Computed values

[PBEsol] Ga4AgCuNi6 (I4/mmm, No. 139): bulk modulus B0 = 174 GPa
[EAM (force field)] Mo13Cu3 (Amm2, No. 38) (remark: without LO-TO splitting): highest optical phonon frequency at Γ = 292 cm⁻¹
[PBEsol] ScKSeTe (R3m, No. 160): conduction-band effective mass = 0.61 m0
[HSE06+D3(BJ)] C6H8Ga2O4 (P-1, No. 2): conduction-band effective mass = 0.67 m0
[SevenNet-l3i5 (machine-learned potential)] Ca2LaTaO6 (R-3): V/N = 14.8 A^3/atom
[r2SCAN] Sc3Cu4 (I4/mmm), +1.6% biaxial strain in the (001) plane: density of states within about 0.2 eV of the Fermi energy = 0.484 states/eV per atom, spin polarisation near the Fermi level = 26.68 %, largest on-site spin moment = 0.323 μ_B, strain-induced change in total energy = 2.958 meV per atom, mean in-plane stress (negative in compression) = 1.872 GPa
[r2SCAN] Cu6Ni (C2/m, No. 12), uniaxial strain ε = -1.5% along [010]: longest Ni bond length in the first coordination shell = 2.521 Å, avg. transverse strain εT = 0.514 %
[HSE06] Ni9Ru2Cr (P4/mmm, No. 123): E_form = -0.04 eV/atom